{"formula": "polar Pca2₁ HfO2 containing Tm on 12.5% of cation sites together with compensating O-site vacancies on 3.12% of O sites", "case": "zero pressure, one Hf28Tm4O62 SQS", "xc": "DFT-r2SCAN", "remark": "not checked against measurements", "average high-frequency dielectric constant ε∞": 4.57}
{"formula": "polar orthorhombic (Pca21) Hf0.5Zr0.5O2 with Al on 6.25% of the cation sites, Ga on 6.25% of the cation sites and compensating vacancies on 3.12% of the O sites", "case": "stress-free, one quasi-random Hf14Zr14Al2Ga2O62 cell", "xc": "DFT (LDA)", "remark": "not checked against measurements", "average high-frequency dielectric constant ε∞": 5.10}